Calculated properties

substitutional defect (CO)_Se in an unsupported 2H-MoSe2 monolayer; dielectric-dependent range-separated hybrid r2SCAN (remark: such values missed their lab check); (+/0) defect level above the top of the valence band: 0.15 eV; (+/0) defect level below the bottom of the conduction band: 2.28 eV; ε(+1/0) vs. vacuum: -5.83 eV; (0/−) defect level above the top of the valence band: 1.44 eV; (0/−) defect level below the bottom of the conduction band: 1.00 eV; ε(0/-1) vs. vacuum: -4.55 eV
c-boron nitride, Cu interstitial defect; r2SCAN with HSE06 band edges (remark: a lower state may be missing; not converged with the cell's size; less sure for a partly filled d or f shell; the host's gap may be too narrow); (+/−) defect level above the top of the valence band: 4.15 eV; (+/−) defect level below the bottom of the conduction band: 1.64 eV
substitutional nitrogen impurity (N_O) in an amorphous oxide of Ga and Zn in the atomic ratio 2:1, at the oxygen site whose three bonds to gallium measured 1.85, 1.90 and 1.90 Å before defect formation; DFT-HSE06 (remark: a learned potential made the glass; not checked against measurements, and a related check on crystals missed; one site in one model); (+/−) defect level above the top of the valence band: 1.74 eV
polar orthorhombic zirconium(IV) oxide, Pt interstitial defect; DFT-HSE06 (remark: a lower state may be missing; spin-orbit coupling matters here, and is left out; less sure for a partly filled d or f shell; the host's gap may be too narrow; this method missed its lab check); (4+/2+) defect level above the top of the valence band: 1.80 eV; (4+/2+) defect level below the bottom of the conduction band: 3.73 eV; (2+/0) defect level above the top of the valence band: 3.13 eV; (2+/0) defect level below the bottom of the conduction band: 2.40 eV
tetragonal perovskite barium metatitanate, O-site Si, site 1b, first coordination shell 2 × Ti, average site–Ti distance 2.05 Å; DD-RSH-CAM (remark: the perfect host is probably unstable at 0 K); (4+/2+) defect level above the top of the valence band: 3.60 eV; (4+/2+) defect level below the bottom of the conduction band: 0.76 eV; (2+/+) defect level above the top of the valence band: 3.69 eV; (2+/+) defect level below the bottom of the conduction band: 0.67 eV
α-quartz silicon(IV) oxide, Ag interstitial defect; G0W0@r2SCAN + r2SCAN relaxation energies (remark: a lower state may be missing; less sure for a partly filled d or f shell; an unsure finite-size correction; the carriers may be the host's own; a charge may not be stable; the host's gap may be too narrow; not converged with the cell's size; not checked against measurements); (2+/+) defect level above the top of the valence band: 0.51 eV
added Mo atom in a-SiO2, average of the lowest-energy sites of the cells; HSE06 on r2SCAN geometries (remark: not checked against measurements; a learned potential made the glass); (3+/2+) defect level above the top of the valence band: 0.84 eV; (2+/+) defect level above the top of the valence band: 3.25 eV; (+/0) defect level above the top of the valence band: 4.43 eV
InAl7N8 (space group Cm), In-site Co, ordered phase of the alloy; r2SCAN with HSE06 band edges (remark: less sure for a partly filled d or f shell; the host's gap may be too narrow; this method missed its lab check); (2+/+) defect level above the top of the valence band: 0.58 eV; (2+/+) defect level below the bottom of the conduction band: 3.95 eV; (+/0) defect level above the top of the valence band: 1.14 eV; (+/0) defect level below the bottom of the conduction band: 3.39 eV; (0/−) defect level above the top of the valence band: 2.46 eV; (0/−) defect level below the bottom of the conduction band: 2.07 eV
Mo adatom on free-standing monolayer 2H-MoTe2; rev-vdW-DF2 (remark: the same atoms are lower as another defect; such values missed their lab check); (+/0) defect level above the top of the valence band: 0.61 eV; (+/0) defect level below the bottom of the conduction band: 0.50 eV; ε(+1/0) vs. vacuum: -4.47 eV
IGZO (space group R3m), Ga-site K; DD-RSH-CAM (remark: the host's gap may be too wide); (0/−) defect level above the top of the valence band: 1.01 eV; (0/−) defect level below the bottom of the conduction band: 3.45 eV; (−/2−) defect level above the top of the valence band: 2.91 eV; (−/2−) defect level below the bottom of the conduction band: 1.55 eV
diamond-cubic germanium (space group Fd-3m), substitutional Co atom; DFT-HSE06 (remark: an unsure finite-size correction; spin-orbit coupling matters here, and is left out; less sure for a partly filled d or f shell; a charge may not be stable; this method missed its lab check); (−/2−) defect level above the top of the valence band: 0.69 eV; (−/2−) defect level below the bottom of the conduction band: 0.07 eV [experiment: Ge (Fd-3m): defect level above the valence band 0.25 eV (for Co, acceptor, second of three levels), defect level below the conduction band 0.325 eV (for Co, substitutional, double acceptor (-/2-), apparent activation energy, DLTS)]
polar orthorhombic hafnium(IV) oxide (space group Pca21), Hf-site Si, most stable geometry for each charge state; DFT-r2SCAN (remark: not checked against measurements); (+/0) defect level above the top of the valence band: 0.28 eV; ∂(ε(+1/0) − E_VBM)/∂P: -2 meV/GPa; pressure coefficient of the energy separation from the (+1/0) level up to the CBM: 14 meV/GPa
monoclinic gallium sesquioxide, Li interstitial defect; DD-RSH-CAM + a hydrogenic model with r2SCAN's band mass (remark: a lower state may be missing; the host's gap may be too wide; this method missed its lab check); (+/0) defect level above the top of the valence band: 5.71 eV; (+/0) defect level below the bottom of the conduction band: 0.03 eV
4H-carborundum, C-site Cl, C_h site, net magnetic moment 1 μB when the charge is +2 and 0 μB when it is +1; DD-r2SCAN (remark: the spin is unsure); (2+/+) defect level above the top of the valence band: 2.39 eV; (2+/+) defect level below the bottom of the conduction band: 1.11 eV
zinc-blende boron monophosphide, B-site Ni; G0W0@r2SCAN + r2SCAN relaxation energies (remark: less sure for a partly filled d or f shell; not converged with the cell's size; not checked against measurements); (+/0) defect level above the top of the valence band: 0.47 eV; (0/−) defect level above the top of the valence band: 1.46 eV
B-ditantalum pentoxide, Ta-site Mn; DD-RSH-CAM (remark: less sure for a partly filled d or f shell; this method missed its lab check); (+/0) defect level above the top of the valence band: 1.73 eV; (+/0) defect level below the bottom of the conduction band: 3.92 eV; (2−/3−) defect level above the top of the valence band: 3.40 eV; (2−/3−) defect level below the bottom of the conduction band: 2.26 eV
an adatom of Bi on free-standing monolayer GaSe; dielectric-dependent range-separated hybrid r2SCAN (remark: the defect holds the carrier little better than the perfect sheet does; such values missed their lab check); (2+/+) defect level above the top of the valence band: -0.22 eV; (2+/+) defect level below the bottom of the conduction band: 3.96 eV; ε(+2/+1) vs. vacuum: -7.01 eV
β-trisilicon tetranitride, Si-site Re, total spin moment of 0 μB in the -3 charge state and 1 μB in the -4 charge state; DD-r2SCAN (remark: one charge is never the lowest (negative U); an unsure charge correction); (3−/4−) defect level above the top of the valence band: 5.90 eV; (3−/4−) defect level below the bottom of the conduction band: 1.05 eV
corundum (aluminum(III) oxide), Al-site Mo; G0W0@r2SCAN + r2SCAN relaxation energies (remark: less sure for a partly filled d or f shell; a charge may not be stable; the host's gap may be too narrow; not converged with the cell's size; not checked against measurements); (2−/3−) defect level above the top of the valence band: 8.80 eV
added Al atom in a-Na2Si2O5, average of the lowest-energy sites of the cells; DFT-r2SCAN (remark: not checked against measurements; a learned potential made the glass; charge or spin leaves the guest in some cells; a charge between them is left out, as it didn't stay on the guest); (3+/+) defect level above the top of the valence band: 3.26 eV
C_S adjacent to V_S in the same S plane, free-standing 2H-MoS2 single layer; dielectric-dependent range-separated hybrid r2SCAN (remark: a charge is only barely stable; such values missed their lab check); (−/2−) defect level above the top of the valence band: 2.72 eV; (−/2−) defect level below the bottom of the conduction band: 0.03 eV; ε(-1/-2) vs. vacuum: -3.94 eV
zinc-blende ZnTe, Te-site F; DFT-HSE06 (remark: spin-orbit coupling matters here, and is left out; this method missed its lab check); (+/−) defect level above the top of the valence band: 1.39 eV; (+/−) defect level below the bottom of the conduction band: 0.93 eV
zincite (zinc monoxide), Li-vacancy pair (Li_Zn–V_O), most stable geometry for each charge state; DFT-r2SCAN (remark: not checked against measurements); (+/−) defect level above the top of the valence band: 1.25 eV; ∂(ε(+1/-1) − E_VBM)/∂P: -60 meV/GPa; pressure coefficient of the energy separation from the (+1/-1) level up to the CBM: 71 meV/GPa
Nb_S in free-standing monolayer 2H-WS2; rev-vdW-DF2 (remark: such values missed their lab check); (+/0) defect level above the top of the valence band: 0.68 eV; (+/0) defect level below the bottom of the conduction band: 1.18 eV; ε(+1/0) vs. vacuum: -5.25 eV; (0/−) defect level above the top of the valence band: 1.95 eV; (0/−) defect level below the bottom of the conduction band: -0.08 eV; ε(0/-1) vs. vacuum: -3.98 eV